[r²SCAN] O interstitial in low-density amorphous InGaZnO4 (5.53 g/cm³), at a site where it rests at charge 0 as a peroxide ion, with O bonded to Zn at 1.89 Å, In at 2.10 Å, and O bonded to Ga at 1.88 Å, Zn at 2.13 Å, Fermi level at the conduction band minimum, against ½O2 (remark: a learned potential made the glass; not checked against measurements, and a related check on crystals missed; one site in one model): formation energy of the defect in the -2 charge state = -0.92 eV